Calculated properties

Calculations on La3AuSi3 (Imm2) with DFT-r2SCAN (remark: metallic, and in good metals electrons carry most of the heat) yield a ratio of bulk to shear moduli (K/G) of 1.87, a longitudinal acoustic velocity of 4.44 km/s, a speed of sound (transverse waves) of 2.48 km/s, a Debye-averaged speed of sound of 2.76 km/s, a θ_D of 281 K and a theoretical minimum κ_L of 0.61 W/m-K.